| compound | space group | case | theory | result |
|---|---|---|---|---|
| YPt2In | P63/mmc | (10-10) surface, ending in YPt2 over YPt2 and, on the other side, ending in 2 In over YPt2 | r²SCAN | average surface energy 1.38 J/m2; half the trace of the mean surface stress tensor (tensile positive) 1.4 N/m |
| CaSnO2S | P4mm, no. 99 | (100) face, CaO termination above SnOS and, on the other side, SnOS termination above CaO | r²SCAN | average surface energy 1.02 J/m2; height of occupied surface states above the valence-band maximum (VBM) 0.70 eV; onset of empty surface states below the bulk CB edge 0.21 eV; half the trace of the mean surface stress tensor (tensile positive) 0.3 N/m |
| BaTi6O13 | P-1, no. 2 | (001) face, 2 O termination above Ti and, on the other side, BaO termination above 3 O | r²SCAN | average surface energy 1.03 J/m2; height of occupied surface states above the valence-band maximum (VBM) 0.12 eV; half the trace of the mean surface stress tensor (tensile positive) -0.3 N/m |
| ScPtSn | P-62c, no. 190 | (11-22) face, Pt termination above Sn and, on the other side, Pt termination above ScPt | r²SCAN | average surface energy 1.15 J/m2; half the trace of the mean surface stress tensor (tensile positive) 1.7 N/m |
| ScCu2 | I4/mmm, no. 139 | (101) face, a half layer of Cu termination above Sc and, on the other side, a half layer of Cu termination above Cu | r²SCAN | average surface energy 1.90 J/m2; half the trace of the mean surface stress tensor (tensile positive) 0.9 N/m |
| Zr9Pt11 | I4/m, no. 87 | (321) face, Zr2Pt2 termination above Zr2Pt2 and Zr and, on the other side, Pt termination above Pt and Pt | r²SCAN | average surface energy 1.60 J/m2; half the trace of the mean surface stress tensor (tensile positive) 1.0 N/m |
| Mg3TaRh4 | Pmmm, no. 47 | (001) face, Mg termination above Rh and, on the other side, MgRh termination above Mg | r²SCAN | average surface energy 1.63 J/m2; half the trace of the mean surface stress tensor (tensile positive) 1.0 N/m |
| La2CuAl7 | P4mm, no. 99 | (112) face, CuAl termination above La2Al4 and, on the other side, Al termination above Al and La2Al4 | r²SCAN | average surface energy 1.04 J/m2; half the trace of the mean surface stress tensor (tensile positive) 1.3 N/m |